Calculated properties

rigid-ion Morse (force field) predicts that monoclinic Sc2SiGeO7 (#4) has a transverse speed of sound in a polycrystal of 4.379 km/s and an elastic Debye temperature of 634.5 K.
HSE06 gives the Si_Ga defect in hexagonal CaAg3Ga2 (#191) (on 1 of 12 sublattice sites) a density of states within about 0.4 eV of the Fermi level of 0.333 states/eV per atom.
r2SCAN predicts that tetragonal Ba4In2O (#141) has a volume of 33.4 Å³/atom.
LDA predicts that a rhombohedral Ca2BiSb(11-20) slab (#160) (7.3 Å thick film) has a density of states within about 0.2 eV of the Fermi level of 0.371 states/eV per atom.
rev-vdW-DF2 gives a monoclinic SnSe3(100) slab (#11) (16.8 Å thick film) (remark: doubtful: it includes the strain energy of another functional's geometry) a surface energy of 0.30 J/m2.
LAK gives monoclinic Rb5Cl4I (#12) (remark: doubtful: it includes the strain energy of another functional's geometry) a formation energy of -2.19 eV/atom.
r2SCAN gives the Zn_Al defect (site 5 of 5) in monoclinic Ni2Al9 (#14) (on 1 of 36 sublattice sites) a density of states within about 0.4 eV of the Fermi level of 0.304 states/eV per atom.
r2SCAN+SOC gives the Ta_Nb defect in tetragonal Nb2Pt9Au (#123) (on 1 of 8 sublattice sites) (remark: doubtful: it includes the strain energy of another functional's geometry) a substitution energy of -0.24 eV.
r2SCAN+rVV10 predicts that the As_W defect in hexagonal WSi2 (on 1 of 9 sublattice sites) has a substitution energy of 4.75 eV.
r2SCAN+D3(BJ) predicts that a 2D slab of monoclinic In5Ga3Te4Se4 (#8) (2 layers thick) has an electron effective mass of 0.30 m_e.
r2SCAN gives the Sn_Sb defect (site 4 of 4) in tetragonal Ga5Al2Sb7 (#119) (dopant: Sn, 7.14%) (remark: doubtful: the k-mesh, or the interpolation on it, may be too coarse) a mean distance from the doped site to its 4 nearest neighbours of 2.645 Å.
LDA gives monoclinic Hf2TaTe6 (#12) a density of states within about 0.2 eV of the Fermi level of 0.451 states/eV per atom.
PET-OMat-S+D3(BJ) (machine-learned potential) predicts that a 2D slab of monoclinic TeS2 (#5) (layer number N = 1) (remark: doubtful: it relaxed to a cell whose proportions differ from the given one's by over 8%) has a cleavage energy of 0.38 J/m2.
mBEEF gives the (10-10) surface of TiNbSi (P-62m) (11.7 Å film) (remark: doubtful: it includes the strain energy of another functional's geometry) a surface energy of 2.48 J/m2.
LDA predicts that a sheet of GeBiTe3 (P-31m) (3 layers) has an electron affinity of 4.73 eV.
r2SCAN gives tetragonal WMoPt2 (#123) a density of states within about 0.4 eV of the Fermi level of 0.737 states/eV per atom.
HSE06 predicts that Ta substituting for W in C14 Be2W (P63/mmc) (1 in 12) has a density of states within about 0.4 eV of the Fermi level of 0.196 states/eV per atom.
rVV10 predicts that orthorhombic BiNO4 (#39) has an electron effective mass of 0.85 m_e.
optB88-vdW predicts that the V_Se[0] defect (next to 3 Hg and 1 Mg) in monoclinic Mg2HgZn2Se5 (#8) (30-atom simulation cell) has a computed widest gap near the Fermi level of 1.395 eV and a computed gap between filled and empty levels of 1.395 eV.
BEEF-vdW predicts that the Ni_Cu defect (5-fold site) in orthorhombic Sr2AgCu3P4 (#21) (on 1 of 9 sublattice sites) has a density of states within about 0.4 eV of the Fermi level of 0.376 states/eV per atom.
r2SCAN+D3(BJ)+SOC gives a monoclinic Ta3Mo(010) slab (#11) (4.6 Å thick film) a density of states within about 0.2 eV of the Fermi level of 1.184 states/eV per atom.
r2SCAN gives a tetragonal MgPd8(110) slab (#139) (11.7 Å thick film) a density of states within about 0.2 eV of the Fermi level of 1.189 states/eV per atom.
PBEsol predicts that the (110) surface of Zr6C3N2 (C2/m) (4.7 Å film) has a surface energy of 2.63 J/m2.
HSE06 gives a tetragonal Hf5In3(110) slab (#123) (4.3 Å thick film) a computed band gap of 0.00 eV.